Simulation summary

At the PBEsol on r²SCAN geometries level, one impact of a neutral 50 eV Ar atom on bare TiN(100) (incident at 30° from the normal, on a line that passes 0.06 Å from N at the top and 1.98 Å from Ti 0.2 Å below the top, slab at 0 K, at the moment of the greatest force on the projectile) (remark: not checked against measurements; one trajectory, not a mean) shows a potential energy (relative to the slab at rest and the projectile far away) of 17.25 eV. According to RPBE on r²SCAN geometries, one impact of a neutral 25 eV Ar atom on Si(100)-(2×1):H (one H per dimer atom) after exchange of 6.8 H per nm² for F (vertical incidence, aimed 0.1 Å from the highest Si, line passing 0.59 Å from an F at z = +1.5 Å and 0.10 Å from an Si at z = 0 (z up from the top), slab 0 K, at the projectile's peak force) (remark: not checked against measurements; one trajectory, not a mean) has a potential energy (relative to the slab at rest and the projectile far away) of 8.89 eV. According to r2SCAN meta-GGA, one impact of a neutral 25 eV He atom on reorganized amorphous Si₃N₄ network with fluorine and NH present (normal incidence, impact parameter 1.77 Å to H (0.7 Å above the top) and 1.30 Å to N (at the top), slab at 0 K, at the instant of peak force on the projectile) (remark: not checked against measurements; one trajectory, not a mean; a learned potential made the glass) has a potential energy (relative to the slab at rest and the projectile far away) of 13.86 eV. According to r2SCAN meta-GGA, one impact of a neutral 25 eV H atom on bare amorphous InGaZnO4 (incident along the normal, on a line that passes 0.86 Å from O 2.0 Å below the top and 1.02 Å from Zn 2.0 Å below the top, slab at 0 K, at the moment of the greatest force on the projectile) (remark: not checked against measurements; one trajectory, not a mean; a learned potential made the glass) has a potential energy (relative to the slab at rest and the projectile far away) of 3.68 eV. According to RPBE on r²SCAN geometries, one impact of a neutral 25 eV Kr atom on Si₀.₅Ge₀.₅(100)-2×1 passivated with one chlorine atom per dimer atom (normal incidence, impact parameter 0.53 Å to Cl (2.0 Å above the top) and 1.22 Å to Ge (at the top), slab at 0 K, at the instant of peak force on the projectile) (remark: not checked against measurements; one trajectory, not a mean) has a potential energy (relative to the slab at rest and the projectile far away) of 9.44 eV. According to RPBE on r²SCAN geometries, one impact of a neutral 35 eV Ar atom on free monolayer of h-BN (incident along the normal, aimed at a point 0.1 Å from the highest B atom, on a line that passes 0.10 Å from B at the top and 1.38 Å from N at the top, slab at 0 K, at the moment of the greatest force on the projectile) (remark: not checked against measurements; one trajectory, not a mean) has a potential energy (relative to the slab at rest and the projectile far away) of 17.73 eV. According to r2SCAN meta-GGA, one impact of a neutral 50 eV Kr atom on clean monoclinic HfO₂(-111) surface (at normal incidence, lateral offsets 0.80 Å from O (1.2 Å down from the top) and 1.59 Å from Hf (1.2 Å down from the top), surface at 0 K, at F_max on the projectile) (remark: not checked against measurements; one trajectory, not a mean) has a potential energy (relative to the slab at rest and the projectile far away) of 19.48 eV. According to RPBE on r²SCAN geometries, one impact of a neutral 50 eV Ar atom on bare W(110) (incident at 30° from the normal, on a line that passes 1.73 Å from W at the top and 0.96 Å from W at the top, slab at 0 K, at the moment of the greatest force on the projectile) (remark: not checked against measurements; one trajectory, not a mean) has a potential energy (relative to the slab at rest and the projectile far away) of 34.34 eV. According to RPBE on r²SCAN geometries, one impact of a neutral 35 eV Ar atom on bare MgO(100) (incident along the normal, aimed at a point 0.1 Å from the middle of the widest gap between the top atoms, on a line that passes 1.40 Å from O at the top and 1.45 Å from Mg at the top, slab at 0 K, at the moment of the greatest force on the projectile) (remark: not checked against measurements; one trajectory, not a mean) has a potential energy (relative to the slab at rest and the projectile far away) of 15.64 eV. According to PBEsol on r²SCAN geometries, one impact of a neutral 50 eV Ar atom on Mo(110), with half a layer of O in threefold hollows (2×1) (incident along the normal, aimed at a point 0.1 Å from the middle of the widest gap between the top atoms, on a line that passes 1.57 Å from Mo 0.1 Å below the top and 1.60 Å from Mo 0.1 Å below the top, slab at 0 K, at the moment of the greatest force on the projectile) (remark: not checked against measurements; one trajectory, not a mean) has a potential energy (relative to the slab at rest and the projectile far away) of 27.93 eV. At the r2SCAN meta-GGA level, one impact of a neutral 25 eV Kr atom on free sheet of graphene (normal incidence, impact parameters 1.10 Å and 1.11 Å to two topmost C atoms, T = 0 K, at maximum force on the projectile) (remark: not checked against measurements; one trajectory, not a mean) shows a potential energy (relative to the slab at rest and the projectile far away) of 11.47 eV. At the PBEsol on r²SCAN geometries level, one impact of a neutral 50 eV Ar atom on α-quartz SiO2(0001) with 9.7 geminal silanols per nm², after 9.7 exchanges per nm² of OH for F (incident along the normal, aimed at a point 0.1 Å from the highest Si atom, on a line that passes 0.91 Å from F 1.3 Å above the top and 0.10 Å from Si at the top, slab at 0 K, at the moment of the greatest force on the projectile) (remark: not checked against measurements; one trajectory, not a mean) shows a potential energy (relative to the slab at rest and the projectile far away) of 14.29 eV. At the r2SCAN meta-GGA level, one impact of a neutral 50 eV Ar atom on clean Ru(0001) surface (incident perpendicular to a 0 K slab, targeted 0.1 Å from the uppermost Ru atom, undeflected path passing 0.10 Å from a top Ru atom and 1.48 Å from one 2.0 Å below the top, at the instant of peak force on the projectile) (remark: not checked against measurements; one trajectory, not a mean) shows a potential energy (relative to the slab at rest and the projectile far away) of 36.86 eV. At the HSE06 on r²SCAN geometries level, one impact of a neutral 15 eV Ar atom on monolayer of WS2 (incident along the normal, aimed at a point 0.1 Å from the middle of the widest gap between the top atoms, on a line that passes 1.73 Å from S at the top and 1.87 Å from S at the top, slab at 0 K, at the moment of the greatest force on the projectile) (remark: not checked against measurements; one trajectory, not a mean) shows a potential energy (relative to the slab at rest and the projectile far away) of 8.49 eV. At the PBEsol on r²SCAN geometries level, one impact of a neutral 50 eV Ar atom on hydroxylated (0001) surface of α-Al₂O₃, with 15.3 nm⁻² bridging OH (normal incidence, impact parameter 1.44 Å to H (0.8 Å above the top) and 0.95 Å to O (at the top), slab at 0 K, at the instant of peak force on the projectile) (remark: not checked against measurements; one trajectory, not a mean) shows a potential energy (relative to the slab at rest and the projectile far away) of 11.72 eV. According to r²SCAN+rVV10 on r²SCAN geometries, one impact of a neutral 35 eV Ar atom on one-layer-thick 2D WSe₂ (perpendicular impact, aimed 0.51 Å laterally from a surface Se at the very top and 1.48 Å from a W atom 1.7 Å beneath the top, 0 K slab, at the instant of greatest force on the projectile) (remark: not checked against measurements; one trajectory, not a mean) has a potential energy (relative to the slab at rest and the projectile far away) of 21.25 eV. At the r2SCAN meta-GGA level, one impact of a neutral 15 eV Ar atom on GaN(0001), with three Cl for every four top Ga atoms (incident along the normal, aimed at a point 0.1 Å from the middle of the widest gap between the top atoms, on a line that passes 0.89 Å from Ga 0.1 Å below the top and 0.96 Å from N 0.7 Å below the top, slab at 0 K, at the moment of the greatest force on the projectile) (remark: not checked against measurements; one trajectory, not a mean) shows a potential energy (relative to the slab at rest and the projectile far away) of 8.12 eV.